Ti(CH3NCH2)(N(CH3)2)2Cp adsorbed on Si-terminated TiSi(210) (axes b < c < a) by rev-vdW-DF2 (remark: some starts fell apart, so it may be short-lived) → closest C(ads)–Si(surf) contact 2.09 angstrom, closest C(ads)–Ti(surf) contact 2.53 angstrom, closest N(ads)–Ti(surf) contact 2.21 angstrom, longest Ti-N bond length in the adsorbate 2.19 angstrom, longest C-N bond length in the adsorbate 1.48 angstrom, longest Ti-C bond length in the adsorbate 2.43 angstrom